* NbW in Cmmm, orthorhombic, in the unit cell of VW: WC DOS within ~0.2 eV of E_F 0.491 states/eV per atom, Fermi-surface average of v_F 9.326 10⁵ m/s
* La2TiFeO6 in P4/mmm, tetragonal: PBE+U DOS within ~0.2 eV of E_F 0.226 states/eV per atom, spin polarisation near the Fermi level -71.78 %, largest on-site spin moment 3.982 μ_B
* Ta2Nb2TiC5 in Cm, monoclinic: DFT (r2SCAN) DOS within ~0.2 eV of E_F 0.289 states/eV per atom
* GeSi3C3Sn in P3m1, trigonal, +0.8% axial strain in the [11-20] direction: PBE+D3(BJ) DOS within ~0.2 eV of E_F 0.118 states/eV per atom, strain energy E_s 0.557 meV/atom, axial stress under uniaxial loading (tensile positive) 1.708 GPa
* Hf2ZrTiN4 in P2/m: optB86b-vdW DOS within ~0.2 eV of E_F 0.358 states/eV per atom
* Ni2AgSn in Fm-3m, cubic, uniaxial ε_[111] = +3%, ε_⊥ = 0: WC DOS within ~0.2 eV of E_F 0.569 states/eV per atom, Fermi-surface average of v_F 6.116 10⁵ m/s
* AgAu2Sn in F-43m, on the lattice of AgPd2Sn: DFT-PBE DOS within ~0.2 eV of E_F 0.244 states/eV per atom, Fermi-surface average of v_F 10.08 10⁵ m/s
* ZrSeTe, isolated sheet: DFT-PBEsol DOS within ~0.2 eV of E_F 0.276 states/eV per atom
* TaRu in P4/mmm, tetragonal, +1% isotropic strain within the (001) plane: DFT (r2SCAN) DOS within ~0.2 eV of E_F 1.006 states/eV per atom, Fermi-surface average of v_F 4.747 10⁵ m/s
* AgGaSeTe in P3m1, -2.4% uniaxial strain along [0001], other dimensions held: PBE+D3(BJ) DOS within ~0.2 eV of E_F 0.341 states/eV per atom, Fermi-surface average of v_F 6.428 10⁵ m/s
* PdPtSe2 in R3m, rhombohedral: optB88-vdW DOS within ~0.2 eV of E_F 0.608 states/eV per atom, Fermi-surface average of v_F 5.811 10⁵ m/s
* HfNbO4 in P-4m2, tetragonal, under 15 GPa pressure: revPBE DOS within ~0.2 eV of E_F 0.660 states/eV per atom